Simulation summary

With PW91, we obtain for NaBi [P4/mmm] a density of states within about 0.2 eV of the Fermi level of 0.402 states/eV per atom, a shear modulus (Hill average) of 15.21 GPa, a Young's modulus (Hill average) of 38.95 GPa, an elastic constant C11 of 73.23 GPa, an elastic constant C12 of 10.44 GPa and an elastic constant C13 of 13.77 GPa.